Calculated properties

UNi4Al [F-43m] by r2SCAN meta-GGA -> mean atomic volume 13.2 A^3/atom
tetragonal HgPd5 [P4/mmm] by DFT (PBEsol) -> mean atomic volume 15.4 A^3/atom
L12 NbRu3, +2.4% uniaxial deformation along [110] by DFT (PBEsol) -> mean atomic volume 14.4 A^3/atom
Rb2LiAuH6 [I4/mmm], -0.5% uniaxial strain along [100] by DFT (PBEsol) -> mean atomic volume 15.2 A^3/atom
In2Ga2BAs5 [Imm2], Imm2 order with 20% unlike pairs by PET-OMAD-S+D3(BJ) (machine-learned potential) -> mean atomic volume 22.1 A^3/atom
orthorhombic Ag3Se4Zr [Pmm2] by DFT (PBEsol) -> mean atomic volume 25.7 A^3/atom
tetragonal CCrN2Ta2 [I4/mmm] by PET-OMat-S (machine-learned potential) -> mean atomic volume 10.5 A^3/atom
CoRhCl6 [R-3], at 6 GPa by DFT (PBEsol) (remark: doubtful) -> mean atomic volume 16.7 A^3/atom